First-principles data

With PBEsol, we obtain for interfacial diffusion of P at the Cu(111)/TaN(0001) coincidence interface with N-terminated WC-type TaN (matched at 4:3 surface cells, rotated by 30°, TaN strained by -0.6% and -0.6%) (remark: the same calculation in r2SCAN missed its lab check; an idealized interface) a migration barrier of the pair of substitutional P and a vacancy on Cu sites (along [-101]) of 1.41 eV and a migration barrier of the pair of substitutional P and a vacancy on Cu sites (along [1-21]) of 1.41 eV.